Simulation summary

compound & symmetry & system & method & remark & result \\
\hline
HfZrO4 & Pc & Sr on Hf's site, an ordered alloy, in its lowest form at each charge & DFT (r2SCAN) & not checked against measurements & defect relaxation volume for q = 0 14.8 Å³; formation energy sensitivity to equibiaxial tensile strain in the (001) plane for the defect with charge 0, ∂E$_{form}$/∂ε -195 meV/%; slope of defect formation energy vs. axial tensile strain, uniaxial stress in the [100] direction, q = 0 -85 meV/% \\
amorphous In-Ga-Zn oxide (In:Ga:Zn = 1:2:1) & - & Zn atom (bonded to 4 O; 2.72 Å from the defect) at an O vacancy holding two H (charge 0; as two H on metals; the missing O was bonded to 3 In; nearest metals In at 2.1 Å, In at 2.1 Å, In at 2.1 Å, Ga at 3.2 Å and Zn at 3.7 Å) & HSE06 on r²SCAN geometries & such values missed their lab check; a learned potential made the glass & ⁶⁷Zn C_Q -25.2 MHz \\
isolated neutral Cd–In atom pair & - & lowest-energy state found, classical scattering from the repulsive branch, as a function of c.m. collision energy & scalar-relativistic Hartree-Fock & not checked against measurements & transport cross section at 100 eV 5.48 Å²; transport cross section at 300 eV 3.57 Å²; transport cross section at 1000 eV 1.98 Å²; transport cross section at 3000 eV 1.08 Å² \\
gaseous CuCp(NMe3) & - & name: (cyclopentadienyl)(trimethylamine)copper & ωB97X-D3(BJ) & - & minimum Cu–C distance between central atom and ligand 2.216 Å; center-to-ligand d$_{max}$(Cu–C) 2.239 Å; interatomic distance d(Cu-N) 1.989 Å; angle at Cu between the Cp ring center and N 178 ° \\